{"compound": "α-cristobalite SiO₂(101) terminated by 4.9 non-geminal single silanol groups per nm²", "system": "reaction O-H* + SiMe3(NEt2) → O-SiMe2(NEt2)* + CH4 (first ligand exchange), 1.63 nm² cell", "method": "r2SCAN+rVV10", "remark": "this method missed its lab check on barriers", "activation energy from the adsorbed state [eV]": 1.93, "apparent barrier referenced to separated reactants [eV]": 0.96, "barrier for the back reaction of the adsorbed products [eV]": 3.03, "overall activation energy, largest rise from any state to a later one, with desorption included [eV]": 1.93}
{"compound": "H-terminated Si(110) except at the reaction site", "system": "reaction F* + H* → HF(g) (recombinative desorption) at two bonded surface atoms (Si-F and Si-H), 1.25 nm² cell", "method": "HSE06-D3(BJ)//r2SCAN+rVV10 with a ωB97M-V cluster correction", "remark": "r2SCAN+rVV10 missed its lab check on barriers", "Ea [eV]": 3.15, "barrier for the back reaction of the adsorbed products [eV]": 0.17, "overall activation energy, largest rise from any state to a later one, with desorption included [eV]": 3.26}